DFT results

| Compound | Case | Theory | Remark | log10 k_f(200 °C) in s⁻¹ | log10 k_f(300 °C) in s⁻¹ | log10 k_f(400 °C) in s⁻¹ | log10 k_b (s⁻¹ per site, unit coverages) at 300 °C |
|---|---|---|---|---|---|---|---|
| the reaction Ru(cymene)(chd)* → Ru(cymene)* + chd* on Ru(10-15) | chd: 1,3-cyclohexadiene, cymene: p-cymene | harmonic transition-state theory on RPBE//rev-vdW-DF2 | an adsorbate's ring lies on the surface, and has nearly left its metal | 10.9 | 11.4 | 11.7 | 2.7 |